## monoclinic Br6 Tl1 V1 (space group C2/m)
vdW-DF-cx results
calculated band gap: 0.34 eV

## tetragonal Ag3 As4 Li1 Sr4 (space group I4̄2m)
PBEsol results
average volume per atom: 23.4 Å³ per atom

## tetragonal Al3 Au1 La1 (space group I4mm)
SOGGA results
out-of-plane (c-axis) ρλ product: 23.05 10⁻¹⁶ Ω m²

## hexagonal Cu1 Ga2 Na1 O4 (space group P6̄m2)
PBEsol+U results
remark: doubtful: the gap is so narrow that the bands may be crossed or inverted
calculated minimum direct band gap: 1.162 eV

## hexagonal Mg1 Se3 Zn2 (space group P6₃mc)
PBEsol results
c13: 36.64 GPa
c33: 106.2 GPa
c44: 16.83 GPa
ν_VRH: 0.334
longitudinal sound velocity vl (polycrystalline): 4.337 km/s
polycrystalline transverse sound velocity: 2.163 km/s

## cubic Nb3 Se1 (space group Pm3̄n)
PBEsol results
density of states within about 0.2 eV of the Fermi energy: 0.626 states/eV per atom

## hexagonal Ce1 H1 S1 (space group P6₃/mmc)
PBEsol results
density of states within about 0.2 eV of the Fermi energy: 2.010 states/eV per atom
spin polarization near EF: 88.30 %
highest spin magnetic moment among all atomic sites: 0.751 μ_B

## monoclinic Al1 Ga1 O2 S2 Zn1 (space group C2), -2% isotropic strain within the (001) plane
HSE06 results
calculated band gap: 2.50 eV